## MgSc<sub>2</sub>S<sub>4</sub> thiospinel
r2SCAN results
zz component of the Mg electric-field-gradient tensor in its principal axis system: 0.00 ×10²¹ V/m²
zz component of the Sc electric-field-gradient tensor in its principal axis system: 0.03 ×10²¹ V/m²
EFG asymmetry parameter η at the Sc site: 0.00
magnitude of the Sc quadrupole coupling constant: 0.158 MHz
highest Sc NQR frequency: 0.034 MHz
zz component of the S electric-field-gradient tensor in its principal axis system: 1.68 ×10²¹ V/m²